DFT-r2SCAN predicts that filled skutterudite Fe4CeP12 (space group Im-3) has an E_f of -0.6 eV per atom.

DFT-r2SCAN predicts that NiHo2As2 (space group P63/mmc) has an E_f of -1.4 eV per atom.

r²SCAN+rVV10 predicts that Mo3InTe3 (space group P63/m) has an E_f of -0.3 eV per atom.

DFT-r2SCAN gives 2H-NbLiS2 an E_f of -1.5 eV per atom.

DFT-r2SCAN predicts that brezinaite (Cr3S4) (space group C2/m) has an E_f of -1.0 eV per atom. In experiments on Cr3S4 (C2/m), the formation enthalpy is -599.2 kJ/mol (brezinaite, 298.15 K).

r²SCAN+rVV10 gives MnRb2Se2 (space group Ibam) an E_f of -1.3 eV per atom.

DFT-r2SCAN predicts that MgSnS2O8 (space group C2/m) has an E_f of -1.8 eV per atom.

r²SCAN+U gives FeCsO2 (space group Fd-3m) an E_f of -1.8 eV per atom.